(210) surface of Pbca Hf0.5Zr0.5O2, long axis a, with water at a chemical potential of -1.5 eV from a free molecule's energy at 0 K, lowest termination found / r2SCAN+rVV10 (remark: this method missed its lab check) / surface energy: 1.64 J m⁻²